phosphorus monoxide (PO) (P-1) was studied in r2SCAN+rVV10, where its modulus of rigidity equals 15 GPa and its tensile modulus equals 39 GPa. MnFeSc2O6 (R3m) was studied in r2SCAN+U, where its modulus of rigidity equals 66 GPa and its tensile modulus equals 177 GPa.